elementary step AlBrCl* → AlBr* + Cl* on the Al-terminated (110) surface of γ-TiAl; optB88-vdW//rev-vdW-DF2 (remark: the same calculation in rev-vdW-DF2 missed its lab check); activation energy (E<sub>a</sub>) relative to the adsorbed reactant state 0.32 eV
monoclinic zirconia, Hf<sub>Zr</sub> center, in the growth that favours it most, with chemical potentials relative to the elements of -0.57 eV for Hf and -0.41 eV for Zr; r²SCAN with HSE06 band edges (remark: not checked against measurements); ΔE<sub>f</sub>(q = 0) with the Fermi energy at the VBM 0.01 eV; defect formation energy E^f for a mid-gap Fermi level 0.01 eV
clean ruthenium (0001) surface, reaction F* + BF2* → BF3 (ligand's removal by a reducing agent's fragment; following BF3 → BF2* + F*; the grafted B is bonded to one Ru of the surface), 1.01 nm² cell; transition-state theory on RPBE//r²SCAN+rVV10 (remark: not checked against measurements); base-10 logarithm of the barrier-crossing rate constant in s⁻¹ at 100 °C 9.9; base-10 logarithm of the barrier-crossing rate constant in s⁻¹ at 200 °C 10.4; base-10 logarithm of the barrier-crossing rate constant in s⁻¹ at 300 °C 10.7; base-10 logarithm of the barrier-crossing rate constant in s⁻¹ at 400 °C 10.9
the aqueous equilibrium [MoF2(OH)2(H2O)2] + HF ⇌ [MoF3(OH)(H2O)2] + H2O; ωB97M-V/C-PCM//B3LYP-D4 with no outer waters (remark: not checked against measurements, and ωB97M-V/SMD's mean absolute error on binding constants is 8.1 log units); base-10 logarithm of the equilibrium constant at 25 °C 6.5